Calculated properties

compound; space group; functional; lowest optical phonon at the zone centre (negative if imaginary) [cm⁻¹]
cubic scandium zirconium oxide Sc2Zr2O7; Fd-3m; r2SCAN+D3(BJ); -131.0
orthorhombic hafnium tungsten molybdenum silicide Hf2WMoSi8; Cmm2; PET-OMAD-S (machine-learned potential); 86.82
cubic ordered Mg0.75Zn0.25Se; Pm-3m; PBE; -55.37
trigonal Cd3Hg3SSe5; P3m1; Stillinger-Weber (force field); 27.27